We ran HSE06 on orthorhombic Al3Co4Ga (Pmmm, No. 47) and found that its ΔH_f is -0.36 eV/atom.
When rhombohedral AgCa2Mg3 (R-3m, No. 166) is calculated with r²SCAN+SOC (remark: doubtful: it includes the strain energy of another functional's geometry), the ΔH_f is -0.17 eV/atom.
We ran r²SCAN+rVV10 on Y2Pt3RhAl2 (P3m1) and found that its ΔH_f is -1.16 eV/atom.
We ran OFR2 on orthorhombic Br4CdZn (P2221, No. 17) (remark: doubtful: it includes the strain energy of another functional's geometry) and found that its ΔH_f is -1.07 eV/atom.
We ran r2SCAN on monoclinic BiCsKScSe4 (P2/m, No. 10) and found that its ΔH_f is -1.38 eV/atom.
We ran MACE-MPA-0 (machine-learned potential) on rhombohedral Ca2GaO6Pt (R-3, No. 148) and found that its ΔH_f is -1.97 eV/atom.
We ran LDA on cubic AlNiRuTi (F-43m, No. 216) and found that its ΔH_f is -0.69 eV/atom.
We ran PBEsol on orthorhombic AsB4P2Sb (Pmm2, No. 25) and found that its ΔH_f is -0.05 eV/atom.
When trigonal AlAs3Ga2 (P-3m1, No. 164) is calculated with r2SCAN, the ΔH_f is -0.11 eV/atom.
When Hg4Mg3Se2Te5 (R3m) is calculated with PET-MAD-S 1.6+D3(BJ) (machine-learned potential), the ΔH_f is -0.61 eV/atom.
When Ti4GaC2As (P-6m2) is calculated with LAK (remark: doubtful: it includes the strain energy of another functional's geometry), the ΔH_f is -0.83 eV/atom.
We ran LDA on orthorhombic CaMg2Se3 (Immm, No. 71) (remark: doubtful: it includes the strain energy of another functional's geometry) and found that its ΔH_f is -1.53 eV/atom.
We ran vdW-DF3-opt1 on triclinic Br2Cl4InK2Li (P1, No. 1) (remark: doubtful: it includes the strain energy of another functional's geometry) and found that its ΔH_f is -1.71 eV/atom.
We ran HSE06 on Ir2CuSn (Fm-3m) and found that its ΔH_f is -0.15 eV/atom.
When Ca4MgTe5 (Immm) is calculated with MS-PBEl, the ΔH_f is -1.52 eV/atom.
We ran optB88-vdW on rhombohedral Ge5SiSn2 (R3m, No. 160) and found that its ΔH_f is 0.10 eV/atom.
We ran OFR2 on HfSiGe2O8 (Cmmm) (remark: doubtful: it includes the strain energy of another functional's geometry) and found that its ΔH_f is -2.35 eV/atom.
When orthorhombic Ag2HgS2Se2Sn (Fmm2, No. 42) is calculated with MS2 (remark: doubtful: it includes the strain energy of another functional's geometry), the ΔH_f is -0.19 eV/atom.
We ran PBEsol on trigonal Ge9PbSi2 (P3m1, No. 156) and found that its ΔH_f is 0.11 eV/atom.
We ran PBEsol on rhombohedral BaI6KRbSr (R3, No. 146) and found that its ΔH_f is -1.81 eV/atom.
When orthorhombic S2Sn (Pbcn, No. 60) is calculated with PBEsol, the ΔH_f is -0.28 eV/atom. As measured, S2Sn (hexagonal, P-3m1) has a formation enthalpy of -153.6 kJ/mol (298.15 K).
When triclinic Cl5CoFSn (P1, No. 1) is calculated with r2SCAN, the ΔH_f is -1.25 eV/atom.
We ran r²SCAN+rVV10 on orthorhombic Hf3SSe (Cmcm, No. 63) and found that its ΔH_f is -1.20 eV/atom.
When monoclinic F4Na2OSTe (Cm, No. 8) is calculated with r²SCAN+D4 (remark: doubtful: it includes the strain energy of another functional's geometry), the ΔH_f is -1.95 eV/atom.
When orthorhombic BaCd4Ga2In2Sr (Amm2, No. 38) is calculated with LDA, the ΔH_f is -0.38 eV/atom.
We ran vdW-DF-cx on Ru5Si (Cmmm) (remark: doubtful: it includes the strain energy of another functional's geometry) and found that its ΔH_f is -0.01 eV/atom.
When cubic LiRuSbZr (F-43m, No. 216) is calculated with r2SCAN, the ΔH_f is -0.72 eV/atom.
We ran PET-OMAD-S (machine-learned potential) on In3AlSbN3 (Pmm2) and found that its ΔH_f is -0.01 eV/atom.
When tetragonal Ba5SrZn2 (I4/mmm, No. 139) is calculated with BEEF-vdW, the ΔH_f is -0.13 eV/atom.
When TiAs2O6H2 (P-3) is calculated with SCAN+rVV10, the ΔH_f is -1.61 eV/atom.
When tetragonal Al2TaZn (I-4m2, No. 119) is calculated with mBEEF, the ΔH_f is -0.20 eV/atom.
We ran optB88-vdW on rhombohedral Al4As4CoSe (R3m, No. 160) (remark: doubtful: it includes the strain energy of another functional's geometry) and found that its ΔH_f is -0.44 eV/atom.